Formula & Space group & experiment & Method & Remark & Formation energy from the elements [eV atom⁻¹] \\
\hline
rhombohedral PbSrNa$_{2}$Cl$_{6}$ & R3 & - & r2SCAN & - & -2.09 \\
monoclinic AlGaInAs$_{3}$ & Cm & - & LDA & - & -0.32 \\
hexagonal Mn$_{3}$N & P$\bar{6}$m2 & Mn3N (phase not stated): formation enthalpy -31.2 kcal/mol (298 K) & RPA@PBEsol & doubtful: it includes the strain energy of another functional's geometry & -0.19 \\
monoclinic NaK$_{3}$N$_{4}$Br$_{2}$ & Cm & - & HSE06 & - & -0.67 \\
orthorhombic Zr$_{3}$HfN$_{2}$ & Amm2 & - & r2SCAN & - & -1.38 \\
hexagonal Sn$_{2}$Ba & P6$_{3}$/mmc & - & TM & - & -0.64 \\
orthorhombic AlNaH$_{2}$ & Cmcm & - & HSE06 & - & -0.13 \\
HfZr2S2Se4 & P3m1 & - & PET-OMAD-S+D3(BJ) (machine-learned potential) & - & -1.45 \\
BeCd3Se2Te2 & Cmm2 & - & PET-OMat-S (machine-learned potential) & - & -0.51 \\
hexagonal Li$_{2}$Ba$_{2}$SbBi & P$\bar{6}$m2 & - & rVV10 & - & -0.91 \\
monoclinic ZnSn$_{2}$CdO$_{4}$ & Pm & - & SCAN+rVV10 & - & -1.37 \\
orthorhombic Rh$_{6}$Li$_{3}$Si$_{2}$Ge & Immm & - & PET-MAD-S 1.6 (machine-learned potential) & - & -0.80 \\